First-principles data

## La₂Rh₄NiAs₃ (C222, #21), point defect Pb(As) (4-fold site), site fraction 1/9
AM05 results
density of states within about 0.4 eV of the Fermi level: 0.852 states/eV per atom
net spin moment of the cell: 0.001 μB
largest spin moment on one atom: 0.001 μB

## RhP₃ (Im-3, #204), point defect Sb(P), site fraction 1/24
rMS-RPBEl results
density of states within about 0.4 eV of the Fermi level: 0.117 states/eV per atom

## AuCu₃Zn₄ (P4/mmm, #123)
PBEsol results
density of states within about 0.4 eV of the Fermi level: 0.256 states/eV per atom

## TaW₃S₄Se₄ (Pmm2, #25), point defect Sb(Se) (next to 3 W), site fraction 1/8
MS1 results
density of states within about 0.4 eV of the Fermi level: 0.439 states/eV per atom

## Co₅PdHfGe₄ (Amm2, #38)
rMS-RPBEl results
density of states within about 0.4 eV of the Fermi level: 0.687 states/eV per atom

## Ca₈CuNi₃ (Pm, #6)
PBEsol results
density of states within about 0.4 eV of the Fermi level: 0.766 states/eV per atom
energy of mixing from Ca2Ni and Ca2Cu in the Pnma structure: -0.942 meV/atom

## Hf2Pt9Ga (P4/mmm), neutral Ga-on-Pt antisite (site 3 of 4), 24-atom cell
rMGGAC results
density of states within about 0.4 eV of the Fermi level: 0.306 states/eV per atom

## Ti2Nb8Ge3Si3 (P1), neutral H interstitial, 32-atom cell
optB88-vdW results
density of states within about 0.4 eV of the Fermi level: 0.633 states/eV per atom

## RuRhCo (P3m1, #156), point defect Pd(Rh), site fraction 1/9
r²SCAN results
density of states within about 0.4 eV of the Fermi level: 1.128 states/eV per atom
spin polarisation near the Fermi level: -14.32 %
largest spin moment on one atom: 1.996 μB

## Mo2Ir3Co3 (Amm2)
SOGGA results
density of states within about 0.4 eV of the Fermi level: 0.829 states/eV per atom
spin polarisation near the Fermi level: 1.49 %
largest spin moment on one atom: 0.766 μB

## Ta₄MoS₃Se₇ (Cm, #8), point defect Cl(S) (site 1 of 3), site fraction 1/9
vdW-DF-cx results
remark: doubtful: the cells may differ in a second way, such as a distortion that only some of them made, so their differences needn't come from the stated change
density of states within about 0.4 eV of the Fermi level: 0.524 states/eV per atom

## TiV₅ (C2/m, #12)
r²SCAN results
density of states within about 0.4 eV of the Fermi level: 1.587 states/eV per atom

## TiMoGa (I4mm), Zn substituting for Ga, 1 in 9
SG4 results
density of states within about 0.4 eV of the Fermi level: 0.951 states/eV per atom

## HfPdCuGa (F-43m, #216), point defect Zr(Hf), site fraction 1/8
PBEsol results
density of states within about 0.4 eV of the Fermi level: 0.378 states/eV per atom

## AcCoOsO₆ (P312, #149)
PBEsol results
density of states within about 0.4 eV of the Fermi level: 0.478 states/eV per atom
spin polarisation near the Fermi level: 35.88 %
largest spin moment on one atom: 0.927 μB

## BaAuP (P6₃/mmc, #194), point defect Sn(P), dopant: Sn, 12.5%
HSE06 results
density of states within about 0.4 eV of the Fermi level: 0.135 states/eV per atom

## L12 Fe₃Pt, point defect Pd(Fe), site fraction 1/24
HSE06 results
remark: doubtful: the cell isn't fully relaxed
density of states within about 0.4 eV of the Fermi level: 0.378 states/eV per atom
spin polarisation near the Fermi level: -51.18 %
net spin moment of the cell: 76.4 μB
largest spin moment on one atom: 3.422 μB

## Ti₂Ru₂NiAl (P3m1, #156)
PBEsol results
density of states within about 0.4 eV of the Fermi level: 0.734 states/eV per atom

## L12 CrPt₃, point defect Ir(Pt), site fraction 1/24
EV93 results
remark: doubtful
density of states within about 0.4 eV of the Fermi level: 1.103 states/eV per atom
spin polarisation near the Fermi level: 55.43 %
net spin moment of the cell: 21.03 μB
largest spin moment on one atom: 2.861 μB

## Y₇Co₂Te₂ (Imm2, #44), point defect S(Te) (8-fold site), site fraction 1/6
PBEsol results
density of states within about 0.4 eV of the Fermi level: 0.897 states/eV per atom

## Y₂IrRh (P4/mmm, #123), point defect Pt(Rh), site fraction 1/8
HSE06 results
density of states within about 0.4 eV of the Fermi level: 0.344 states/eV per atom

## Ta2RuCo5 (Cmmm)
PBEsol results
density of states within about 0.4 eV of the Fermi level: 1.093 states/eV per atom
shear modulus (Hill average): 140.5 GPa
Young's modulus (Hill average): 360.6 GPa
Poisson's ratio (Hill average): 0.284
longitudinal speed of sound in a polycrystal: 5.973 km/s
transverse speed of sound in a polycrystal: 3.283 km/s

## Nb3Ni (Pm-3n), Fe substituting for Ni, 1 in 8
r2SCAN-L results
density of states within about 0.4 eV of the Fermi level: 1.091 states/eV per atom

## YZn2Ga2 (I4/mmm)
MS-B86bl results
remark: doubtful: differences from other cells or methods may come from unequal k-meshes, smearings or other settings
density of states within about 0.4 eV of the Fermi level: 0.250 states/eV per atom

## Mn₂Fe₃Co₂Ni₃ (Pm, #6), point defect V(Co)⁰ (next to 2 Co, 4 Fe, 4 Mn and 2 Ni), calculated in a cell of 30 atoms
HSE06 results
density of states within about 0.4 eV of the Fermi level: 0.345 states/eV per atom
spin polarisation near the Fermi level: -39.82 %
net spin moment of the cell: 63.83 μB
largest spin moment on one atom: 3.776 μB

## Zr₂Se₃ (R-3, #148)
r²SCAN results
density of states within about 0.4 eV of the Fermi level: 0.449 states/eV per atom

## Ir₂Co₃ (I4/mmm, #139), point defect Fe(Ir), site fraction 1/10
PBEsol results
density of states within about 0.4 eV of the Fermi level: 1.240 states/eV per atom
spin polarisation near the Fermi level: -26.73 %
net spin moment of the cell: 25.47 μB
largest spin moment on one atom: 2.289 μB

## L12 TiAl₃ (Pm-3m, #221), point defect Nb(Ti), site fraction 1/8
N12-SX results
density of states within about 0.4 eV of the Fermi level: 0.422 states/eV per atom

## CrPt₄ (C2/m, #12), point defect V(Pt)⁰ (site 2 of 2), calculated in a cell of 30 atoms
PBEsol results
density of states within about 0.4 eV of the Fermi level: 1.173 states/eV per atom
net spin moment of the cell: 0.019 μB
largest spin moment on one atom: 2.363 μB

## Pd₃In₂S₂ (R-3m, #166), point defect V(In)⁰ (6-fold site), calculated in a cell of 28 atoms
PBEsol results
density of states within about 0.4 eV of the Fermi level: 0.428 states/eV per atom

## Ta₄V₂Si₅ (C2/c, #15)
PBEsol results
density of states within about 0.4 eV of the Fermi level: 0.544 states/eV per atom

## LaScAu₄In₂ (R-3m, #166), point defect Ag(Au) (14-fold site), site fraction 1/16
r²SCAN results
density of states within about 0.4 eV of the Fermi level: 0.433 states/eV per atom